* 3C-SiC (F-43m, cubic), palladium-for-carbon substitution (Pd_{C}), q = +2, without phonon-carrier scattering: HSE06 (partly with r²SCAN force constants) + T-matrix and Boltzmann transport (remark: the same calculation in r2SCAN missed its lab check on dopants that give free carriers; the defect's scattering is probably a little low; may not be converged in the phonon mesh; from a small supercell, whose images affect the defect strongly) κ_ph (T = 300 K, n_def = 1 × 10¹⁷ cm⁻³) 538 W/(m·K), phonon thermal conductivity at room temperature and a defect density of 1 × 10¹⁸ cm⁻³ 523 W/(m·K), lattice thermal conductivity κ_l (300 K, 1e19 defects/cm³) 435 W/(m·K), lattice thermal conductivity at room temperature for a defect concentration of 1 × 10²⁰ cm⁻³ 201 W/(m·K)
* sapphire (Al2O3), sulfur-for-oxygen substitution (S_{O}), uncharged defects, concentration 1×10^20 cm^-3: PBEsol (partly with r²SCAN force constants) + T-matrix and Boltzmann transport (remark: the same calculation in r2SCAN missed its lab check) κ_lat perpendicular to c at room temperature 31.0 W/(m·K), lattice thermal conductivity along the c axis at room temperature 31.6 W/(m·K)
* ZnInGaO4 (R3m, rhombohedral), cobalt-for-gallium substitution (Co_{Ga}), ordered model, q = 0, 2 unpaired e⁻, defect density 1e20 cm⁻³, orientational average: HSE06 (partly with r²SCAN force constants) + T-matrix and Boltzmann transport (remark: the same calculation in r2SCAN missed its lab check; leaves out scattering by the defect's spin or reorientation; the real, disordered material conducts heat much less well) κ_L (300 K, boundary MFP 20 nm) 5.78 W/(m·K), κ_L (300 K, boundary MFP 100 nm) 10.5 W/(m·K), κ_L (300 K, boundary MFP 1000 nm) 17.9 W/(m·K)
* wurtzite GaN (P63mc), Pb on Ga's site, charge +1, no free-carrier scattering, 1e20 defects/cm³, averaged over directions: r²SCAN + T-matrix and Boltzmann transport (remark: this method missed its lab check on dopants that give free carriers; the defect's scattering is probably a little low) κ_L (300 K, boundary MFP 20 nm) 16.7 W/(m·K), κ_L (300 K, boundary MFP 100 nm) 35.8 W/(m·K), κ_L (300 K, boundary MFP 1000 nm) 60.6 W/(m·K)